Simulation summary

AlB2-type vanadium diboride (#191) by PBEsol -> resistivity times mean free path, ρλ (in the basal plane) 7.546 10⁻¹⁶ Ω m², resistivity times mean free path, ρλ (along c) 6.466 10⁻¹⁶ Ω m²
WGe (P-6m2) by PBEsol -> resistivity times mean free path, ρλ (in the basal plane) 28.19 10⁻¹⁶ Ω m², resistivity times mean free path, ρλ (along c) 14.39 10⁻¹⁶ Ω m²
AgAl₃ (#139) by PBEsol -> resistivity times mean free path, ρλ (in the basal plane) 6.462 10⁻¹⁶ Ω m², resistivity times mean free path, ρλ (along c) 7.278 10⁻¹⁶ Ω m²
beta-tin, +2.4% biaxial strain in the (001) plane by PBEsol -> resistivity times mean free path, ρλ (in the basal plane) 7.620 10⁻¹⁶ Ω m², resistivity times mean free path, ρλ (along c) 9.016 10⁻¹⁶ Ω m², mean in-plane stress, positive in tension 1.780 GPa
L10 PdZn (P4/mmm) by rVV10 -> resistivity times mean free path, ρλ (in the basal plane) 15.58 10⁻¹⁶ Ω m², resistivity times mean free path, ρλ (along c) 7.673 10⁻¹⁶ Ω m²
Ba2N (R-3m), -2.4% biaxial strain in the (0001) plane by r²SCAN -> resistivity times mean free path, ρλ (in the basal plane) 24.17 10⁻¹⁶ Ω m², resistivity times mean free path, ρλ (along c) 139.8 10⁻¹⁶ Ω m², energy relative to the unstrained cell 8.742 meV/atom, mean in-plane stress, positive in tension -1.616 GPa
TaVMoC₂ (#160) by r²SCAN -> resistivity times mean free path, ρλ (in the basal plane) 8.507 10⁻¹⁶ Ω m², resistivity times mean free path, ρλ (along c) 6.956 10⁻¹⁶ Ω m², Poisson's ratio (Hill average) 0.279, longitudinal speed of sound in a polycrystal 6.807 km/s, transverse speed of sound in a polycrystal 3.768 km/s, elastic Debye temperature 554.6 K
TiWPtCu (#99) by r²SCAN -> resistivity times mean free path, ρλ (in the basal plane) 8.921 10⁻¹⁶ Ω m², resistivity times mean free path, ρλ (along c) 18.22 10⁻¹⁶ Ω m²
ZrVC₂ (#166) by PBEsol -> resistivity times mean free path, ρλ (in the basal plane) 13.31 10⁻¹⁶ Ω m², resistivity times mean free path, ρλ (along c) 8.704 10⁻¹⁶ Ω m²
osmium (#194), +1.6% biaxial strain in the (0001) plane by PBE -> resistivity times mean free path, ρλ (in the basal plane) 6.779 10⁻¹⁶ Ω m², resistivity times mean free path, ρλ (along c) 4.456 10⁻¹⁶ Ω m², energy relative to the unstrained cell 19.71 meV/atom, mean in-plane stress, positive in tension 12.80 GPa
silver, -0.75% biaxial strain in the (001) plane by PBEsol -> resistivity times mean free path, ρλ (in the basal plane) 8.384 10⁻¹⁶ Ω m², resistivity times mean free path, ρλ (along c) 8.327 10⁻¹⁶ Ω m², energy relative to the unstrained cell 0.037 meV/atom, mean in-plane stress, positive in tension -0.561 GPa
TiTaC (#156), on the lattice of TiWC by PBEsol -> resistivity times mean free path, ρλ (in the basal plane) 7.570 10⁻¹⁶ Ω m², resistivity times mean free path, ρλ (along c) 9.070 10⁻¹⁶ Ω m²
diyttrium carbide (#166), -3% biaxial strain in the (0001) plane, other dimensions held by PBEsol -> resistivity times mean free path, ρλ (in the basal plane) 13.90 10⁻¹⁶ Ω m², resistivity times mean free path, ρλ (along c) 27.60 10⁻¹⁶ Ω m², energy relative to the unstrained cell 25.72 meV/atom, mean in-plane stress, positive in tension -6.516 GPa
Hf₂ZrCN₂ (#164) by PBEsol -> resistivity times mean free path, ρλ (in the basal plane) 8.432 10⁻¹⁶ Ω m², resistivity times mean free path, ρλ (along c) 9.464 10⁻¹⁶ Ω m², Poisson's ratio (Hill average) 0.224, longitudinal speed of sound in a polycrystal 6.670 km/s, transverse speed of sound in a polycrystal 3.976 km/s, elastic Debye temperature 575.1 K
1T-lithium titanium disulfide (#164) by r²SCAN -> resistivity times mean free path, ρλ (in the basal plane) 10.45 10⁻¹⁶ Ω m², resistivity times mean free path, ρλ (along c) 80.74 10⁻¹⁶ Ω m²
B1 niobium carbide, -0.8% biaxial strain in the (111) plane by r²SCAN -> resistivity times mean free path, ρλ (in the basal plane) 7.034 10⁻¹⁶ Ω m², resistivity times mean free path, ρλ (along c) 7.251 10⁻¹⁶ Ω m², energy relative to the unstrained cell 2.797 meV/atom, mean in-plane stress, positive in tension -5.033 GPa